Computed values

a-InGaZnO$_4$ (cooling rate 270 K/ps), Zn atom (bonded to 4 O; 4.00 Å from the defect) at an O vacancy holding one H (charge -1; as H on metal; the missing O was bonded to 1 In, 1 Ga and 2 Zn; nearest metals Ga at 1.9 Å, Zn at 2.4 Å, Zn at 2.5 Å, In at 2.9 Å and Ga at 3.4 Å) / HSE06 on r2SCAN geometries (remark: such values missed their lab check; a learned potential made the glass; it may ionize in a larger cell; metals trap two of the electrons, and in HSE06 such forms are almost never as stable as charge +1) / zinc-67 quadrupolar coupling C_Q -29.1 MHz
In-Zn-O in the amorphous phase (In:Zn at. ratio 1:3), Zn atom (neighbours O at 1.97, 1.98 and 1.99 Å; H at 1.63 Å; nearest metal Zn at 2.87 Å; 1.63 Å from the defect) at interstitial H (charge -1; as H on metal; nearest metals Zn at 1.6 Å, Zn at 1.7 Å, Zn at 2.6 Å, Zn at 2.6 Å and Zn at 2.8 Å) / DFT-r2SCAN (remark: such values missed their lab check; a learned potential made the glass; usually not the lowest form at this charge; includes a lasting rearrangement of the glass) / zinc-67 quadrupolar coupling C_Q 15.9 MHz / η$_Q$ 0.39
amorphous In-Ga-Zn oxide (In:Ga:Zn = 3:1:1), Zn atom (bonded to 4 O; to 5 O without the defect; 3.68 Å from the defect) at interstitial H (charge -1; as H on metal; nearest metals In at 1.8 Å, In at 2.2 Å, Ga at 2.9 Å, In at 3.0 Å and Zn at 3.7 Å) / DFT-r2SCAN (remark: such values missed their lab check; a learned potential made the glass; usually not the lowest form at this charge; includes a lasting rearrangement of the glass) / zinc-67 quadrupolar coupling C_Q 48.2 MHz / η$_Q$ 0.36
amorphous mixed oxide of indium, gallium and zinc in the atomic proportions 1:2:1, Zn atom (bonded to 4 O; 3.31 Å from the defect) at an O vacancy (charge 0; the missing O was bonded to 1 In and 2 Ga; nearest metals Ga at 1.4 Å, In at 1.7 Å, Ga at 2.9 Å, Zn at 3.3 Å and Ga at 3.4 Å) / DFT-r2SCAN (remark: such values missed their lab check; a learned potential made the glass) / zinc-67 quadrupolar coupling C_Q -18.3 MHz / η$_Q$ 0.74
amorphous mixed oxide of indium, gallium and zinc in the atomic proportions 2:3:1, Zn atom (bonded to 4 O at 1.93 to 2.05 Å), defect-free, melt-quenched sample 2 / LAK on r2SCAN geometries (remark: such values missed their lab check; a learned potential made the glass) / zinc-67 quadrupolar coupling C_Q 23.1 MHz
amorphous mixed oxide of indium, gallium and zinc in the atomic proportions 1:3:6, Zn atom (bonded to 4 O; 2.29 Å from the defect) at an O vacancy holding one H (charge -1; as H on metal; the missing O was bonded to 1 Ga and 3 Zn; nearest metals Zn at 1.4 Å, Zn at 1.4 Å, Zn at 1.6 Å, Zn at 3.4 Å and Zn at 3.4 Å) / HSE06 on r2SCAN geometries (remark: such values missed their lab check; a learned potential made the glass; metals trap two of the electrons, and in HSE06 such forms are almost never as stable as charge +1) / zinc-67 quadrupolar coupling C_Q 19.0 MHz
amorphous mixed oxide of indium, gallium and zinc in the atomic proportions 1:1:4, Zn atom (bonded to 4 O at 1.90 to 2.06 Å), defect-free, melt-quenched sample 3 / HSE06 on r2SCAN geometries (remark: such values missed their lab check; a learned potential made the glass; the sign means little, as η is near 1) / zinc-67 quadrupolar coupling C_Q -14.9 MHz
Ga-Zn-O in the amorphous phase (Ga:Zn at. ratio 1:2), Zn atom (bonded to 2 O and 2 H; to 4 O without the defect; 1.64 Å from the defect) at an O vacancy holding two H (charge 0; as two H on metals; the missing O was bonded to 1 Ga and 3 Zn; nearest metals Zn at 1.6 Å, Ga at 1.9 Å, Zn at 1.9 Å, Zn at 3.0 Å and Zn at 3.2 Å) / DFT-r2SCAN (remark: such values missed their lab check; a learned potential made the glass) / zinc-67 quadrupolar coupling C_Q -18.4 MHz / η$_Q$ 0.57
amorphous mixed oxide of indium, gallium and zinc in the atomic proportions 5:1:3, Zn atom (bonded to 4 O at 1.92 to 2.00 Å), defect-free, melt-quenched sample 2 / r2SCAN with semicore states (remark: such values missed their lab check; a learned potential made the glass; the sign means little, as η is near 1) / zinc-67 quadrupolar coupling C_Q 20.5 MHz
amorphous mixed oxide of indium, gallium and zinc in the atomic proportions 2:1:2, Zn atom (bonded to 5 O; 3.82 Å from the defect) at interstitial H (charge -1; as H on metal; nearest metals Zn at 1.5 Å, Zn at 1.9 Å, Zn at 2.3 Å, In at 2.7 Å and Zn at 3.3 Å) / HSE06 on r2SCAN geometries (remark: such values missed their lab check; a learned potential made the glass; usually not the lowest form at this charge; includes a lasting rearrangement of the glass) / zinc-67 quadrupolar coupling C_Q -18.1 MHz
amorphous mixed oxide of indium, gallium and zinc in the atomic proportions 1:3:2, Zn atom (bonded to 4 O at 1.90 to 2.00 Å), defect-free, melt-quenched sample 3 / r2SCAN with semicore states (remark: such values missed their lab check; a learned potential made the glass) / zinc-67 quadrupolar coupling C_Q 18.6 MHz
In-Zn-O in the amorphous phase (In:Zn at. ratio 1:2), Zn atom (bonded to 4 O at 1.96 to 2.03 Å), defect-free, melt-quenched sample 2 / HSE06 on r2SCAN geometries (remark: such values missed their lab check; a learned potential made the glass) / zinc-67 quadrupolar coupling C_Q -10.6 MHz
amorphous mixed oxide of indium, gallium and zinc in the atomic proportions 3:1:2, Zn atom (bonded to 4 O; 3.45 Å from the defect) at an O vacancy (charge 0; the missing O was bonded to 2 In and 1 Ga; nearest metals In at 1.5 Å, In at 1.6 Å, Ga at 2.9 Å, Ga at 3.1 Å and In at 3.4 Å) / DFT-r2SCAN (remark: such values missed their lab check; a learned potential made the glass; it may ionize in a larger cell; includes a lasting rearrangement of the glass) / zinc-67 quadrupolar coupling C_Q 24.7 MHz / η$_Q$ 0.58
amorphous mixed oxide of indium, gallium and zinc in the atomic proportions 4:2:3, Zn atom (bonded to 4 O at 1.87 to 2.13 Å), defect-free, melt-quenched sample 6 / HSE06 on r2SCAN geometries (remark: such values missed their lab check; a learned potential made the glass) / zinc-67 quadrupolar coupling C_Q 36.0 MHz
Ga-Zn-O in the amorphous phase (Ga:Zn at. ratio 1:5), Zn atom (bonded to 4 O at 1.96 to 2.02 Å), defect-free, melt-quenched sample 2 / DFT-r2SCAN (remark: such values missed their lab check; a learned potential made the glass) / zinc-67 quadrupolar coupling C_Q -14.2 MHz / η$_Q$ 0.63
amorphous mixed oxide of indium, gallium and zinc in the atomic proportions 1:1:2, Zn atom (bonded to 4 O; 3.84 Å from the defect) at interstitial H (charge +1; as a hydroxyl; nearest metals Ga at 2.4 Å, Zn at 2.5 Å, Ga at 3.2 Å, In at 3.3 Å and In at 3.6 Å) / DFT-r2SCAN (remark: such values missed their lab check; a learned potential made the glass) / zinc-67 quadrupolar coupling C_Q -22.7 MHz / η$_Q$ 0.38
Ga-Zn-O in the amorphous phase (Ga:Zn at. ratio 5:1), Zn atom (bonded to 4 O; 3.46 Å from the defect) at an O vacancy holding one H (charge +1; as H on metal; the missing O was bonded to 2 Ga and 1 Zn; nearest metals Ga at 1.9 Å, Ga at 2.0 Å, Ga at 3.2 Å, Ga at 3.3 Å and Zn at 3.5 Å) / LAK on r2SCAN geometries (remark: such values missed their lab check; a learned potential made the glass) / zinc-67 quadrupolar coupling C_Q 41.0 MHz
amorphous mixed oxide of indium, gallium and zinc in the atomic proportions 5:1:6, Zn atom (with a share of the trapped electrons; neighbours O at 1.98, 1.98 and 1.99 Å; nearest metal In at 2.61 Å; 4.49 Å from the defect) at an O vacancy holding one H (charge -1; as H on metal; the missing O was bonded to 1 In, 1 Ga and 1 Zn; nearest metals Ga at 1.6 Å, In at 2.2 Å, Zn at 2.9 Å, In at 3.3 Å and In at 3.5 Å) / DFT-r2SCAN (remark: such values missed their lab check; a learned potential made the glass; it may ionize in a larger cell; metals trap two of the electrons, and in HSE06 such forms are almost never as stable as charge +1; the sign means little, as η is near 1) / zinc-67 quadrupolar coupling C_Q -7.9 MHz / η$_Q$ 0.67
Ga-Zn-O in the amorphous phase (Ga:Zn at. ratio 1:1), Zn atom (bonded to 5 O; 3.25 Å from the defect) at an O vacancy holding one H (charge -1; as H on metal; the missing O was bonded to 2 Ga and 2 Zn; nearest metals Zn at 1.9 Å, Ga at 2.1 Å, Ga at 2.1 Å, Zn at 2.2 Å and Zn at 3.2 Å) / DFT-r2SCAN (remark: such values missed their lab check; a learned potential made the glass; metals trap two of the electrons, and in HSE06 such forms are almost never as stable as charge +1) / zinc-67 quadrupolar coupling C_Q -15.6 MHz / η$_Q$ 0.59
In-Zn-O in the amorphous phase (In:Zn at. ratio 1:5), Zn atom (bonded to 4 O; 3.36 Å from the defect) at an O vacancy (charge +2; the missing O was bonded to 4 Zn; nearest metals Zn at 2.0 Å, Zn at 2.4 Å, Zn at 2.4 Å, Zn at 2.5 Å and Zn at 3.2 Å) / HSE06 on r2SCAN geometries (remark: such values missed their lab check; a learned potential made the glass; includes a lasting rearrangement of the glass) / zinc-67 quadrupolar coupling C_Q 26.0 MHz
In-Zn-O in the amorphous phase (In:Zn at. ratio 1:1), Zn atom (bonded to 4 O; 2.97 Å from the defect) at an O vacancy (charge +2; the missing O was bonded to 4 In; nearest metals In at 2.1 Å, In at 2.3 Å, In at 2.3 Å, In at 2.6 Å and Zn at 3.0 Å) / DFT-r2SCAN (remark: such values missed their lab check; a learned potential made the glass) / zinc-67 quadrupolar coupling C_Q -12.8 MHz / η$_Q$ 0.82
amorphous mixed oxide of indium, gallium and zinc in the atomic proportions 2:1:1, Zn atom (bonded to 4 O; 2.53 Å from the defect) at interstitial H (charge -1; as a hydroxyl; nearest metals Zn at 2.5 Å, Ga at 2.8 Å, In at 2.8 Å, In at 3.0 Å and In at 3.0 Å) / DFT-r2SCAN (remark: such values missed their lab check; a learned potential made the glass; it may ionize in a larger cell; metals trap two of the electrons, and in HSE06 such forms are almost never as stable as charge +1) / zinc-67 quadrupolar coupling C_Q 34.8 MHz / η$_Q$ 0.67
amorphous In-Zn oxide (In:Zn = 2:1), Zn atom (bonded to 4 O; 3.55 Å from the defect) at interstitial H (charge +1; as a hydroxyl; nearest metals In at 2.6 Å, In at 2.6 Å, Zn at 2.7 Å, Zn at 2.8 Å and Zn at 3.0 Å) / DFT-r2SCAN (remark: such values missed their lab check; a learned potential made the glass; includes a lasting rearrangement of the glass) / zinc-67 quadrupolar coupling C_Q -28.5 MHz / η$_Q$ 0.37